Computed values

Task: estimate the revPBE result for Ba2CuTeO6 (C2/m) (remark: it relaxed far from the starting structure).
Answer: lattice constant a 11.056 Å, lattice constant b 5.750 Å, lattice constant c 10.281 Å and cell angle β 104.75 degrees